{"formula": "W3MoO12", "sg": "P4", "case": "-1% biaxial strain in the (001) plane", "xc": "r2SCAN+rVV10", "strain-induced change in total energy [meV/atom]": 1.801, "average of the two in-plane principal stresses (tension taken as positive) [GPa]": -2.259}
{"formula": "YSc2N3", "sg": "P-3m1, no. 164", "case": "ε = +2% along [0001], all other strain components zero", "xc": "PBEsol0", "calculated direct gap Eg,dir [eV]": 2.445}
{"formula": "KZnBi", "sg": "P4/nmm, no. 129", "xc": "PBEsol+D3(BJ)", "calculated band gap Eg [eV]": 0.0}
{"formula": "Au3Ag2In2Sn3", "sg": "Pm, no. 6", "case": "P = 3 GPa", "xc": "r2SCAN meta-GGA", "mean atomic volume [Å³/atom]": 22}